First-principles data

1. β-Si3N4(0001) surface, 5.9 Å film: PBE0@PBE electron affinity 3.06 eV [experiment: Si3N4 (amorphous): electron affinity = 2 eV]